We ran r2SCAN ΔSCF on r2SCAN+rVV10 geometries on a surface Al atom (bonded to 6 Al, and to Cl of the adsorbate; 0.4 Å above the adsorbate-free surface's top heavy atom) beside reacted SiHCl3 (split into Cl2HSi (on Al) and Cl (on Al)) on bare Al(111) (coverage 0.91 per nm²) (remark: its lab check passed, but had no case like this; other products may be lower) and found that its Al 2p3/2 core-level binding energy (CLBE, Fermi-level reference, aligned to one measured peak) is 73.03 eV, its ΔBE(Al 2p3/2) vs. the substrate peak is 0.38 eV, its initial-state contribution to the Al 2p3/2 core-level shift relative to the substrate peak is 0.31 eV and its final-state relaxation term in BE(Al 2p3/2) − BE(substrate Al 2p3/2) is 0.07 eV.